Simulation summary

| Compound | Space group | System | Functional | Bond length d of the most stretched Si–Si pair at a tensile strain of 0% [angstrom] | Bond length d of the most stretched Si–Si pair at a tensile strain of 1% [angstrom] | Bond length d of the most stretched Si–Si pair at a tensile strain of 2.5% [angstrom] | Bond length d of the most stretched Si–Si pair at a tensile strain of 5% [angstrom] | Bond length d of the most stretched Si–Si pair at a tensile strain of 7.5% [angstrom] | Bond length d of the most stretched Si–Si pair at a tensile strain of 10% [angstrom] |
|---|---|---|---|---|---|---|---|---|---|
| Si | Fd-3m | ordered alloy with Al on 1 of 16 Si sites, neutral Si15Al cell of symmetry F-43m, in tension along [111], other stresses relaxed | r²SCAN | 2.375 | 2.387 | 2.408 | 2.449 | 2.498 | 2.557 |